MgS5Zn4 in R3m | GGA-PBE | mean atomic volume: 20.7 Å3/atom
KLiO6Ta2 in R3 | MACE-MPA-0 (machine-learned potential) | mean atomic volume: 12.9 Å3/atom